DFT results

We ran ωB97M-V/SMD//B3LYP-D4 on the aqueous cleavage of the Si-O bond of Si(CH3)2F-OSiH3 (a cluster model of a low-k organosilicate) by acid hydrolysis with H3O⁺ (3 further explicit waters, etchant at 1 mol/L, associative path) (remark: this method missed its lab check; a structure keeps a stray imaginary mode; probably too high, as the hydronium must stay beside the bond) and found that its electronic energy of the intermediate (IM, adduct) relative to the separated-reactant asymptote is 24.9 kJ mol⁻¹ and its ΔE_elec of the Si–O bond-breaking transition state TS2 vs. separated reactants is 27.7 kJ mol⁻¹. When NH₃-mediated Ga–As bond hydrolysis in Ga(OH)₂(H₂O)–AsH₂ (GaAs cluster model) in water (3 further explicit waters, etchant at 1 mol/L, hydrolysis) is calculated with ωB97M-V/SMD//B3LYP-D4 (remark: this method missed its lab check; a structure keeps a stray imaginary mode; includes the metal's uptake of water; the metal may hold too few waters), the electronic energy of the intermediate relative to the separated reactants (with the bond whole and no new group other than water on the metal) is -18.1 kJ/mol.